{"formula": "a-TiO₂ with a surface OH coverage of 4.1 per nm²", "case": "3-hexyne adsorbed, A = 1.46 nm² per cell", "xc": "rev-vdW-DF2//r2SCAN+rVV10", "remark": "not checked against measurements; one patch of a glass that a learned potential made", "molecular ΔE_ads (negative for binding) [eV]": -0.84}
{"formula": "CuAu-I ordered InGaAs2", "sg": "P-4m2", "case": "O migration by the interstitial mechanism, an ordered alloy, path: the lowest for long-range travel within one plane, charge 0", "xc": "HSE06", "remark": "a rival form or path lies close; not checked against measurements", "lowest principal value of the elastic dipole difference, saddle point minus orientation-averaged ground state (positive = expansive) [eV]": -2.9, "ΔP2 (ΔP1 ≤ ΔP2 ≤ ΔP3), principal values of the saddle-point elastic dipole minus the orientation-averaged ground-state dipole, positive = expansive [eV]": 1.1, "ΔP_max, largest principal elastic dipole of the transition state after subtracting the orientation-averaged ground-state dipole (positive for dilatation of the crystal) [eV]": 2.3}
{"formula": "Y-substituted wurtzite Al₀.₇₅Sc₀.₂₅N (8.33% cation-site substitution)", "case": "(0001) epitaxial film, -3% biaxial strain, alloy modeled by one Al₃₂Sc₁₂Y₄N₄₈ SQS", "xc": "r2SCAN+rVV10", "effective number of nearest neighbors of N": 3.7, "mean bond length of nitrogen atoms [Å]": 1.928}
{"formula": "clean W(110) surface", "case": "reaction [C4H11O3P]* + Ru(tmm)(CO)3 → [C4H11O3P]Ru(tmm)(CO)2* + CO (Ru(tmm)(CO)3 = tricarbonyl(trimethylenemethane)ruthenium) at a full inhibitor layer of butylphosphonic acid (bound by BuPO3H2 → PC4H10O3* + ½ H2; 5.4 per nm²), less one molecule per cell,, 1.48 nm² surface unit cell, gas-phase pressure of 10 Pa", "xc": "transition-state theory on optB88-vdW//r2SCAN+rVV10", "remark": "not checked against measurements; a structure isn't fully relaxed; from a constrained structure, not a true saddle; the final products' energy is unknown; the reference layer relaxed to a lower form; with estimated vibrations", "log10 of the net turnover frequency in s⁻¹ at 150 °C, neglecting competing reactions": -41.9, "log10 of the net turnover frequency in s⁻¹ at 250 °C, neglecting competing reactions": -34.5, "log10 of the net turnover frequency in s⁻¹ at 350 °C, neglecting competing reactions": -29.5}
{"formula": "amorphous SiO2 with 4.1 OH per nm², carrying the product of O-H* + Ru(EtCp)(dmpd) → O-Ru(EtCp)* + Hdmpd", "case": "H2 adsorbed, A = 1.45 nm² per cell", "xc": "ωB97M-V//r2SCAN+rVV10", "remark": "not checked against measurements; one patch of a glass that a learned potential made; the precursor's own reaction is doubtful; the slab has a lower form", "molecular ΔE_ads (negative for binding) [eV]": -0.42}
{"formula": "gallium antimonide", "sg": "F-43m", "case": "coherent twin boundary on (111), rotation twin, electron density of 10×10²⁰ /cm³ in the conduction band", "xc": "PBEsol on r2SCAN geometries", "remark": "not checked against measurements", "planar fault energy [mJ/m²]": 14.5}
{"formula": "gas-phase EI fragmentation MoH₂Cl₄ + e⁻ → [MoH₂Cl₃]⁺ (rearrangement ion) + Cl + 2e⁻", "xc": "CCSD(T)//ωB97X-D3(BJ)", "remark": "not checked against measurements; some of this molecule's thresholds have a large triples correction; the neutral has a lower form", "reaction threshold energy from thermochemistry at 0 K [eV]": 10.41}
{"formula": "nickel monoaluminide", "sg": "Pm-3m", "case": "S hopping between interstitial positions", "xc": "r2SCAN", "remark": "not checked against measurements; the small cell strains the saddle, raising its energy", "classical energy barrier to three-dimensional migration (no ZPE) [eV]": 0.41, "migration energy for three-dimensional diffusion including zero-point energy [eV]": 0.40}